First-principles data

Ru(CH3C(CH)CHC(CH2)CH3) adsorbed on Ru(10-15) precovered with 13.3 O per nm² (surface cell area 1.35 nm²) was studied in optB88-vdW//rev-vdW-DF2 (remark: the same calculation in rev-vdW-DF2 missed its lab check on clean surfaces; the layer rearranges into a higher form than its reference, and a lower one may exist; the search may have missed a lower arrangement of the layer; it binds differently on the clean surface), where its shift in adsorption energy vs. the clean surface (positive if weaker) equals 2.63 eV.